Computed values

Compound & Case & Functional & Remark & Result \\
\hline
low-density amorphous InGaZnO$_{4}$ (4.75 g/cm³) & metal atom (of those within 4 Å) whose 1s level changes most at interstitial H (charge +1) & HSE06 ΔSCF on r²SCAN geometries & not checked against measurements; a learned potential made the glass; some sites include a lasting rearrangement of the glass & 1σ spread of the Ga 2p core-level binding-energy shift over 10 sites where that atom is Ga 0.42 eV; 1σ spread of the In 3d core-level binding-energy shift over 11 sites where that atom is In 0.24 eV \\
amorphous oxide with a metal composition of In:Ga:Zn = 1:4:1 & metal with a share of the trapped electrons at an O vacancy holding one H (charge -1; with two electrons trapped on metals) & LAK ΔSCF on r²SCAN geometries & not checked against measurements; a learned potential made the glass; some sites may ionize in a larger cell; some sites include a lasting rearrangement of the glass; most sites are probably less stable than at charge +1 & 1σ spread of the Ga 2p core-level binding-energy shift over 7 sites where that atom is Ga 0.40 eV \\